With ωB97M-V//PBE0-D3(BJ), we obtain for the gas-phase reaction BH3 + HF → BH2F + H2 a reaction enthalpy at 298 K of -136.0 kJ mol⁻¹, a Gibbs free energy of reaction at 298 K and 1 bar of -133 kJ mol⁻¹, a Gibbs free energy of reaction at 500 K and 1 bar of -132 kJ mol⁻¹ and a Gibbs free energy of reaction at 700 K and 1 bar of -130 kJ mol⁻¹.

With r2SCAN meta-GGA, we obtain for heavily doped InGaZnO4 (R3m) in which 1.4×10²¹ titanium atoms per cm³ replace 11.1% of the zinc atoms (gallium and zinc occupying different crystal layers, neutral dopant superlattice, r2SCAN cell parameters of the undoped host, SOC excluded) (remark: not checked against measurements; dopant states pin the Fermi level, so the carrier count is an estimate) a proportion of the CBM wavefunction residing on Ti of 0.5 % and a conduction-band-edge spin splitting ΔEc (minority − majority) of 0.008 eV.

With B2GP-PLYP-D3(BJ)//ωB97X-D3(BJ), we obtain for the reaction RuH(CO)4(g) + e⁻ → Ru(CO)4(g) + H⁻(g) (remark: not checked against measurements) a thermodynamic energy threshold E_thr at 0 K of 1.61 eV.

Calculations on an In atom (bonded to 6 O; 3.86 Å from the defect) at interstitial H (charge -1; as H on metal; nearest metals Zn at 1.5 Å, In at 2.2 Å, Zn at 2.5 Å, In at 2.6 Å and Zn at 2.8 Å) in indium zinc oxide (amorphous, 1 In per 2 Zn) with r2SCAN meta-GGA (remark: such values missed their lab check, which had only other elements; a learned potential made the glass; usually not the lowest form at this charge; includes a lasting rearrangement of the glass) yield a nuclear quadrupole interaction constant C_Q(¹¹⁵In) of 140 MHz and a quadrupole asymmetry parameter η of 0.58.